crystal & space group & system & method & ΔE$_{f}$ [eV] \\
\hline
Y3IrAl3SnGe & P3 & neutral Al vacancy, 27-atom cell, from the pure elements & PBEsol & 2.13 \\